According to DFT-r2SCAN, PtTlH4 (No. 15) has a shortest Pt–H bond length of 1.65 angstrom and a shortest Tl–H bond length of 2.46 angstrom. At the DFT-r2SCAN level, La3MgAl2 (No. 164) shows a shortest La–Al bond length of 3.24 angstrom and a shortest La–Mg bond length of 3.36 angstrom. At the r²SCAN+rVV10 level, C14H18Cl4MoN2 (No. 12) shows a shortest H–C bond length of 1.08 angstrom, a shortest N–C bond length of 1.34 angstrom, a shortest C–C distance of 1.38 angstrom, a shortest N–Mo bond length of 2.19 angstrom and a shortest Mo–Cl bond length of 2.35 angstrom. At the DFT-r2SCAN level, TaCo2B4 (No. 71) shows a shortest B–B distance of 1.79 angstrom, a shortest Co–B bond length of 2.00 angstrom and a shortest Ta–B bond length of 2.37 angstrom. According to DFT-r2SCAN, CaNiH4 (No. 63) has a shortest Ni–H bond length of 1.58 angstrom and a shortest Ca–H bond length of 2.27 angstrom. According to DFT-r2SCAN, Ti2Mo2Ni (No. 139) has a shortest Ti–Ni bond length of 2.63 angstrom and a shortest Mo–Mo distance of 2.67 angstrom. According to DFT-r2SCAN, ZrTaOs (No. 74) has a shortest Ta–Os bond length of 2.66 angstrom and a shortest Zr–Os bond length of 2.98 angstrom. According to DFT-r2SCAN, Mg2InAlF8 (No. 12) has a shortest Al–F bond length of 1.77 angstrom, a shortest Mg–F bond length of 1.92 angstrom and a shortest In–F bond length of 2.66 angstrom. At the r²SCAN+rVV10 level, C14H22N2Sn (No. 63) shows a shortest H–C bond length of 1.08 angstrom, a shortest N–C bond length of 1.38 angstrom and a shortest N–Sn bond length of 2.10 angstrom. At the DFT-r2SCAN level, LaTa4N6 (No. 63) shows a shortest Ta–N bond length of 1.99 angstrom and a shortest La–N bond length of 2.55 angstrom. At the DFT-r2SCAN level, ordered Ba0.5Sr1.5Mg (No. 123) shows a shortest Sr–Mg bond length of 3.64 angstrom and a shortest Ba–Ba distance of 4.23 angstrom. According to r²SCAN+rVV10, CeAgTeS (No. 166) has a shortest Ce–S bond length of 2.79 angstrom and a shortest Ag–Te bond length of 2.85 angstrom. According to DFT-r2SCAN, Ca4Mg3In2 (No. 164) has a shortest Mg–In bond length of 3.05 angstrom, a shortest Ca–In bond length of 3.20 angstrom and a shortest Ca–Mg bond length of 3.36 angstrom. At the DFT-r2SCAN level, TaNi8Rh6 (No. 2) shows a shortest Ni–Ni distance of 2.53 angstrom, a shortest Ni–Rh bond length of 2.55 angstrom and a shortest Ta–Ni bond length of 2.59 angstrom. At the r²SCAN+rVV10 level, Li2CePaTe4 (No. 10) shows a shortest Li–Te bond length of 3.02 angstrom, a shortest Pa–Te bond length of 3.13 angstrom and a shortest Ce–Te bond length of 3.18 angstrom. At the DFT-r2SCAN level, Na4SrCl6 (Cmcm) shows a shortest Na–Cl bond length of 2.74 angstrom and a shortest Sr–Cl bond length of 2.88 angstrom. At the DFT-r2SCAN level, BiNb4Se8 (No. 44) shows a shortest Nb–Se bond length of 2.52 angstrom and a shortest Bi–Se bond length of 2.70 angstrom. At the DFT-r2SCAN level, CuCmOS (No. 129) shows a dNN(Cm–O) of 2.30 angstrom and a shortest Cu–S bond length of 2.40 angstrom. At the DFT-r2SCAN level, Ca2Sc4P3O2 (I4/mmm) shows a shortest Sc–O bond length of 2.12 angstrom, a shortest Ca–O bond length of 2.38 angstrom and a shortest Sc–P bond length of 2.72 angstrom. According to r²SCAN+rVV10, La4SiAsSe2 (P2/m) has a shortest La–Si bond length of 3.02 angstrom, a shortest La–As bond length of 3.05 angstrom and a shortest La–Se bond length of 3.11 angstrom. At the DFT-r2SCAN level, ZrRu6P4 (No. 187) shows a shortest Ru–P bond length of 2.28 angstrom and a shortest Zr–P bond length of 2.91 angstrom. According to DFT-r2SCAN, Mo4Ir5Zn (No. 123) has a shortest Ir–Zn bond length of 2.67 angstrom and a shortest Mo–Ir bond length of 2.67 angstrom. According to DFT-r2SCAN, CoAuTe2 (No. 166) has a shortest Co–Te bond length of 2.55 angstrom and a shortest Au–Te bond length of 2.60 angstrom. At the DFT-r2SCAN level, CaCo2B2N (I4/mmm) shows a shortest B–N bond length of 1.44 angstrom, a shortest Co–B bond length of 2.09 angstrom and a shortest Ca–N bond length of 2.44 angstrom. According to DFT-r2SCAN, Sc5Co2Bi (No. 140) has a shortest Sc–Co bond length of 2.65 angstrom and a shortest Sc–Bi bond length of 3.10 angstrom. According to DFT-r2SCAN, CoNi5 (No. 123) has a shortest Co–Co distance of 2.45 angstrom and a shortest Ni–Ni distance of 2.45 angstrom. At the r²SCAN+rVV10 level, Cs3Rb2KAs2 (No. 156) shows a shortest K–As bond length of 3.49 angstrom, a shortest Rb–As bond length of 3.49 angstrom, a shortest Cs–As bond length of 3.59 angstrom, a shortest Cs–Cs distance of 3.69 angstrom and a shortest Cs–K bond length of 3.71 angstrom. According to DFT-r2SCAN, NiAuSn (No. 216) has a shortest Ni–Au bond length of 2.60 angstrom and a shortest Ni–Sn bond length of 2.60 angstrom. According to DFT-r2SCAN, Ca4Rh7Bi6 (No. 229) has a shortest Rh–Bi bond length of 2.77 angstrom and a shortest Ca–Rh bond length of 3.16 angstrom. At the DFT-r2SCAN level, NaCeAgS3 (No. 11) shows a shortest Ag–S bond length of 2.50 angstrom, a shortest Ce–S bond length of 2.64 angstrom and a shortest Na–S bond length of 2.82 angstrom. According to r²SCAN+rVV10, Ag3BiSe3 (No. 148) has a shortest Ag–Se bond length of 2.66 angstrom and a shortest Bi–Se bond length of 2.94 angstrom. According to DFT-r2SCAN, RbSrOs2O8 (No. 12) has a shortest Os–O bond length of 1.74 angstrom, a shortest Sr–O bond length of 2.50 angstrom and a shortest Rb–O bond length of 2.89 angstrom.